Simulation summary

YAg3Te3 (R-3) | PBEsol, with HSE06's band energies (remark: not converged) | electron momentum relaxation time 35 fs | μ_n from full matrix elements, maximum over axes 310 cm2/V·s | magnitude of the thermoelectric power α for electron doping of 10¹⁸ cm⁻³ within that model 320 uV/K | conduction-band density-of-states mass from the HSE06 band structure 0.31 m₀ | ab-plane electron mobility μ_e for tetragonal, trigonal or hexagonal symmetry 140 cm2/V·s | weighted electron mobility μ(m*_DOS/m_e)^(3/2) 34 cm2/V·s